Relaxed structures from a DFT study of S substituting for Al at the coincidence interface of Al-terminated θ-CuAl2(001) with two sheets of graphene

They can include metastable forms and reference structures, such as a clean host or a free molecule. Learned potentials proposed many of the starting structures, and made any amorphous part.

A slab (Al59C80Cu30S), relaxed in r2SCAN+rVV10 with the first 58 atoms held:
170
Lattice="5.9905 5.9905 0 -11.981 5.9905 0 0 0 29.23" pbc="T T F"
C -1.664 1.918 9.841
C -3.055 2.309 9.832
C 0.729 2.502 9.838
C -0.66 2.914 9.816
C -5.859 3.106 9.823
C -1.061 4.307 9.814
C -2.451 4.716 9.832
C -7.655 4.902 9.823
C 1.332 4.911 9.85
C -9.041 5.315 9.835
C -0.06 5.302 9.836
C -5.254 5.507 9.826
C 3.722 5.499 9.838
C 2.335 5.91 9.822
C -11.84 6.102 9.85
C -2.864 6.102 9.829
C -4.254 6.506 9.815
C -9.45 6.704 9.817
C -10.842 7.105 9.822
C 1.934 7.302 9.817
C -8.452 7.706 9.832
C 0.545 7.71 9.835
C -4.659 7.897 9.829
C -6.044 8.309 9.832
C -2.257 8.504 9.838
C -8.843 9.097 9.841
C -1.26 9.5 9.814
C -6.454 9.7 9.814
C -7.846 10.1 9.816
C -5.459 10.701 9.836
C 1.737 3.51 9.893
C -3.456 3.708 9.882
C -4.858 4.113 9.86
C -6.648 5.902 9.86
C 4.729 6.506 9.893
C -0.46 6.701 9.895
C -1.862 7.109 9.878
C -7.053 7.305 9.882
C -3.652 8.898 9.878
C -4.059 10.301 9.895
Cu -1.098 0.675 12.141
Cu 1.895 3.673 12.141
Cu -3.961 3.789 12.129
Cu -6.971 6.799 12.129
Cu -0.973 6.787 12.128
Cu -3.974 9.788 12.128
Al -3.086 1.701 13.387
Al -0.11 2.755 13.391
Al -7.935 4.728 13.38
Al -1.942 4.727 13.384
Al 3.975 4.66 13.391
Al -10.982 5.792 13.383
Al -4.933 5.828 13.38
Al 1.022 5.769 13.383
Al -9.06 7.675 13.387
Al -3.03 7.73 13.375
Al -6.034 8.819 13.384
Al -0.043 8.815 13.38
S -8.507 5.796 4.428
C -9.037 5.266 6.182
C -7.988 6.314 6.182
C -10.447 5.701 6.433
C -6.577 5.878 6.433
C -8.425 7.726 6.432
C -2.611 9.846 6.433
C -0.227 1.501 6.506
C -3.025 2.294 6.515
C -4.414 2.693 6.511
C -0.63 2.896 6.511
C -2.019 3.296 6.514
C 1.766 3.495 6.508
C 0.372 3.898 6.512
C -4.817 4.089 6.506
C -6.203 4.495 6.47
C 2.767 4.499 6.518
C -2.419 4.687 6.518
C -3.813 5.089 6.517
C -0.028 5.287 6.516
C -1.419 5.687 6.519
C 2.364 5.893 6.517
C 0.974 6.293 6.514
C -4.211 6.478 6.525
C 4.759 6.491 6.519
C -5.603 6.881 6.494
C 3.365 6.894 6.518
C -10.823 7.085 6.47
C -1.821 7.082 6.519
C -3.21 7.479 6.527
C 0.574 7.682 6.511
C -9.808 8.1 6.471
C -0.821 8.085 6.506
C -6.012 8.291 6.483
C -7.422 8.7 6.493
C -3.613 8.871 6.496
C -5.023 9.28 6.484
C -1.227 9.471 6.469
C -7.825 10.092 6.525
C -5.432 10.69 6.495
C -6.824 11.093 6.526
Cu -1.04 0.731 14.511
Cu 1.951 3.729 14.512
Cu -3.999 3.767 14.503
Cu -6.995 6.76 14.499
Cu -1.005 6.763 14.506
Cu -3.995 9.755 14.507
Al 1.02 1.69 15.716
Al -1.969 2.8 15.706
Al -6.049 4.713 15.698
Al -0.082 4.705 15.713
Al -9.042 5.804 15.707
Al -3.053 5.81 15.715
Al 2.904 5.791 15.708
Al -4.95 7.702 15.706
Al 1.03 7.712 15.72
Al -7.959 8.79 15.7
Al -1.952 8.8 15.718
Al -6.061 10.682 15.71
Cu -1.029 0.75 16.898
Cu 1.97 3.746 16.901
Cu -4.004 3.762 16.91
Cu -6.998 6.752 16.901
Cu -1.012 6.752 16.916
Cu -4.006 9.748 16.907
Al -3.052 1.729 18.093
Al -0.066 2.79 18.097
Al -7.972 4.726 18.094
Al -1.985 4.73 18.118
Al 4.011 4.704 18.091
Al -10.963 5.786 18.084
Al -4.974 5.789 18.089
Al 1.012 5.787 18.095
Al -9.037 7.708 18.079
Al -3.044 7.714 18.093
Al -6.034 8.774 18.101
Al -0.051 8.785 18.107
Cu -1.019 0.756 19.279
Cu 1.973 3.749 19.281
Cu -4.016 3.753 19.318
Cu -7.022 6.752 19.301
Cu -1.014 6.757 19.328
Cu -4.011 9.757 19.306
Al 1.065 1.666 20.424
Al -6.082 4.721 20.425
Al 2.921 5.805 20.446
Al -7.95 8.796 20.446
Al -1.979 8.817 20.443
Al -6.061 10.689 20.446
Al -1.952 2.799 20.461
Al -0.066 4.7 20.47
Al -3.061 5.794 20.502
Al -4.956 7.683 20.451
Al 1.017 7.716 20.53
Al -8.988 5.725 20.589
Cu -0.996 0.744 21.715
Cu 1.992 3.739 21.716
Cu -6.985 6.761 21.733
Cu -4.032 9.707 21.735
Cu -4.01 3.733 21.772
Cu -1.003 6.773 21.795
Al -0.33 9.087 22.604
Al -3.055 1.654 22.711
Al -0.05 2.785 22.715
Al -1.909 4.653 22.732
Al 4.059 4.674 22.708
Al -10.915 5.802 22.703
Al -4.965 5.792 22.749
Al 1.092 5.805 22.714
Al -3.128 7.646 22.723
Al -9.078 7.663 22.699
Al -6.069 8.796 22.75
